Calculated properties

Crystal & Space group & System & Functional & Remark & Result \\
\hline
LiNbBr$_{3}$ & P6$_{3}$/mmc, #194 & - & revPBE & doubtful & density of states within about 0.2 eV of the Fermi level 0.491 states/eV per atom \\
Mo$_{3}$FeN$_{4}$ & P2/m, #10 & - & RPBE & - & density of states within about 0.2 eV of the Fermi level 0.583 states/eV per atom; spin polarisation near the Fermi level -1.73 %; largest spin moment on one atom 2.804 μB \\
ordered SnSSe$_{0.5}$Te$_{0.5}$ & P3m1, #156 & - & PBE+D3(BJ) & - & density of states within about 0.2 eV of the Fermi level 0.276 states/eV per atom; Drude plasma energy (mean over directions) 2.503 eV; Drude plasma energy (in the basal plane) 2.920 eV; Drude plasma energy (along c) 1.318 eV; resistivity times mean free path, ρλ (mean over directions) 38.69 10⁻¹⁶ Ω m²; resistivity times mean free path, ρλ (in the basal plane) 28.84 10⁻¹⁶ Ω m² \\
ordered Ni$_{3}$Ge$_{0.5}$Si$_{0.5}$ & P4/mmm, #123 & (001) plane strained biaxially by +2% & DFT (r2SCAN) & doubtful: the average over energy may be far from the value at the Fermi level itself, and can even change the other way & density of states within about 0.2 eV of the Fermi level 0.468 states/eV per atom \\
CoPtGeSi & Pmn21 & on the lattice of CoNiGeSi & DFT-PBEsol & - & density of states within about 0.2 eV of the Fermi level 0.236 states/eV per atom \\
NbAlN2 & P-3m1 & +2.4% biaxial strain in the (0001) plane, other dimensions held & DFT-PBEsol & - & density of states within about 0.2 eV of the Fermi level 0.291 states/eV per atom; mean Fermi velocity 4.296 10⁵ m/s \\
TaNb$_{2}$C$_{3}$ & Immm, #71 & keeping the TaNb$_{2}$N$_{3}$ lattice & DFT-PBEsol & - & density of states within about 0.2 eV of the Fermi level 0.322 states/eV per atom \\
Au$_{4}$AgPdSn$_{2}$ & R3m, #160 & - & LAK & - & density of states within about 0.2 eV of the Fermi level 0.272 states/eV per atom \\